Compound; Space group; Case; Theory; Remark; Result
the third intermediate in the aqueous cleavage of the Si-N bond of Si(OSiH3)2(NH2)-NHSiH3 (a cluster model of silicon oxynitride) by F⁻; -; "3 further explicit waters, etchant at 1 mol/L, associative path; at this point: adduct"; ωB97M-V/SMD//B3LYP-D4; -; "Wiberg index of the scissile Si–N bond to the leaving group 0.61; IAO charge on the central Si atom 1.79 e; leaving-nitrogen IAO charge -1.18 e; Wiberg bond index of the newly formed Si–F bond 0.47"
Si0.5Ge0.5(100), with OH on each dimer's Si and H on its Ge, on alternate sides of the row; -; etch step (*Ge)(*GeH)(*Si)Si(OH) + HF(g) + H2O(g) → (*Ge)(*GeH)(*Si)SiF + H2O(g) + H2O(g) (HF replacing OH, with H2O as the proton's relay), at the Si that starts bonded to O at 1.66, Si at 2.36, Ge at 2.40 and Ge at 2.47 Å, whose 1.66 Å bond breaks, 1.22 nm² cell; rev-vdW-DF2//r²SCAN+rVV10; "r2SCAN+rVV10 missed its lab check on barriers; one random arrangement of the alloy; the saddle covers only part of the step"; "E(TS) − E(adsorbed reactants) 0.42 eV; TS energy relative to isolated reactants -0.83 eV; backward activation energy E_a,b (adsorbed products as reference) 0.29 eV; maximum energy increase from any state to any later state along the reaction path, counting desorption 0.87 eV"
hydroxylated α-Al2O3(0001), with 15.3 bridging OH per nm²; -; "O atom (in C4H10AlO; bonded to C and Al; accepting an H bond from O) of the adsorbed product of the step O-H* + AlMe2(OiPr) → O-AlMe(OiPr)* + CH4, coverage 0.73 per nm²"; r²SCAN ΔSCF on r²SCAN+rVV10 geometries; "its lab check passed, but had no case like this; the product may have lower forms"; "O 1s core ionization energy (relative to the vacuum level of the surface with no adsorbate, calibrated using one experimental peak) 534.88 eV; XPS chemical shift of O 1s from the substrate component 0.64 eV; O 1s BE shift from the substrate line (initial-state part only) 0.25 eV; final-state contribution to the O 1s core-level shift relative to the substrate peak 0.39 eV"
second intermediate in the aqueous oxidation of the Ge-Si bond of Ge(OSiH3)3-SiH3 (a cluster model of SiGe under its native oxide) by H2O2; -; "3 further explicit waters, etchant at 1 mol/L, multistep oxidation; at this point: with the bond broken and nothing in its place"; B3LYP-D4/C-PCM; -; germanium–silicon separation along the bond to the leaving group 4.338 angstrom
gas-phase reaction Ti(NMe2)4 + H2 → TiH(NMe2)3 + HNMe2; -; -; transition-state theory on ωB97M(2)//PBE0-D3(BJ); not checked against measurements; "log10(k_obs/s⁻¹) under pseudo-first-order conditions, 100 Pa co-reactant, 200 °C -9.2; log10(k_obs/s⁻¹) under pseudo-first-order conditions, 100 Pa co-reactant, 300 °C -7.0; log10(k_obs/s⁻¹) under pseudo-first-order conditions, 100 Pa co-reactant, 400 °C -5.4"
gas-phase dissociative ionization e⁻ + SnMe(vinyl) → SnMe + C2H3⁺ + 2 e⁻; -; -; B2GP-PLYP-D3(BJ)//ωB97X-D3(BJ); not checked against measurements; 0 K thermochemical threshold energy 11.39 eV
reactant-side complex along the gas-phase abstraction path from Al(CH3)3 + OH to Al(CH2)(CH3)2 + H2O; -; total electron spin 1/2; ωB97X-D3(BJ); -; "entropy minus the summed entropies of the isolated reactants, all at 1 bar and 298 K -114.5 J/(mol K); r(Al–O) for the extra bond linking the two reactants 1.72 angstrom; MBO of the extra Al–O bond between the two reactants 1.16; Hirshfeld partial charge summed over the first reactant's atoms 0.27 e; sum of atomic spin populations over the first reactant 0.97"
fluorinated wurtzite ZnO(10-10), with 11.9 F per nm²; -; reaction Zn* + 2 F* + HCl(g) → Zn vacancy + ZnFCl(g) + HF(g) at a top Zn atom (originally bonded to 4 F and 1 O), 1.34 nm² cell; ωB97M-V//r²SCAN+rVV10; "r2SCAN+rVV10 missed its lab check on which materials etch; the surface is metastable, as it has a lower form"; energy of the overall reaction per atom removed 1.99 eV
(CH3)3CNH* → (CH3)3CN* + H* on the Si-terminated tetragonal MoSi2(112) surface; -; -; rev-vdW-DF2; this method missed its lab check; activation energy from the adsorbed reactant 1.44 eV
cubic rhodium aluminide (RhAl); #221; random substitution of rhodium by ruthenium, 2.8 defects per 100 lattice sites, i.e. 6% of the Rh sublattice; PBEsol; -; "shortest Ru–Ru distance 3.01 angstrom; d_min(Ru–Rh) 2.97 angstrom; d_min(Ru–Al) 2.54 angstrom; shortest Rh–Rh distance 2.95 angstrom; d_min(Rh–Al) 2.55 angstrom; shortest Al–Al distance 2.92 angstrom"
Hf(OEt)4 adsorbed on bare W(110); -; undissociated, 0.67 molecules/nm²; r²SCAN+rVV10; -; "Q_Bader(adsorbate), net -0.48 e; adsorbate-induced work function change -1.33 eV"
an isolated pair of neutral Mn and Pt atoms; -; lowest electronic state found, relative to the separate atoms; scalar-relativistic CCSD(T); "not checked against measurements; lacks spin-orbit coupling, which matters here; less sure, as one determinant describes the pair poorly"; "two-body interaction energy at 1.8 Å separation 0.772 eV; two-body interaction energy at 2 Å separation -1.706 eV"